{"formula": "rhombohedral ordered Ta₀.₂₅Nb₀.₇₅S₂", "sg": "R3m", "xc": "LDA", "remark": "doubtful", "mean density of states in a window of roughly ±0.4 eV centred on EF [states/eV per atom]": 0.653}
{"formula": "monoclinic Al₄Ga₄N₇As", "sg": "Pm", "case": "under 3 GPa", "xc": "PBE", "mean density of states in a window of roughly ±0.4 eV centred on EF [states/eV per atom]": 0.054}
{"formula": "Hf3C2N", "sg": "C2/m", "case": "+2.25% biaxial strain in the (010) plane", "xc": "revTPSS", "mean density of states in a window of roughly ±0.4 eV centred on EF [states/eV per atom]": 0.199, "E_strained − E_unstrained [meV per atom]": 21.14, "mean in-plane normal stress in the tension-positive convention [GPa]": 12.24}
{"formula": "trigonal Mo₃W₂TaN₆", "sg": "P3m1", "xc": "rSCAN", "mean density of states in a window of roughly ±0.4 eV centred on EF [states/eV per atom]": 0.656}
{"formula": "monoclinic ordered Sn₀.₂₅Si₀.₇₅", "sg": "P2₁/m", "case": "with the lattice vectors of GeSi₃", "xc": "SCAN", "remark": "doubtful", "mean density of states in a window of roughly ±0.4 eV centred on EF [states/eV per atom]": 0.102}
{"formula": "B2 MnHg", "case": "under uniaxial strain of -0.5% in the [001] direction", "xc": "PBEsol", "mean density of states in a window of roughly ±0.4 eV centred on EF [states/eV per atom]": 0.586, "largest atomic spin magnetic moment [μB]": 3.550, "E_strained − E_unstrained [meV per atom]": -0.062, "stress along the uniaxial loading direction (positive for tension) [GPa]": 0.017, "lab value": "unstrained MnHg (Pm-3m): ordered moment = 3.7 μB (powder, for Mn, neutron diffraction)"}
{"formula": "orthorhombic ordered Zr₀.₃₇₅Hf₀.₆₂₅Si", "sg": "Pmm2", "case": "under 2 GPa", "xc": "r2SCAN", "mean density of states in a window of roughly ±0.4 eV centred on EF [states/eV per atom]": 0.413}
{"formula": "hexagonal manganese monoantimonide", "case": "↑↓↑↓ spin stacking of (0001) planes", "xc": "PBEsol", "mean density of states in a window of roughly ±0.4 eV centred on EF [states/eV per atom]": 0.902, "largest atomic spin magnetic moment [μB]": 3.300, "lab value": "MnSb (NiAs type, P63/mmc): ordered moment = 3.3 μB (powder, for Mn, 293 K, magnetic form factor extrapolated to zero scattering vector, neutron diffraction)"}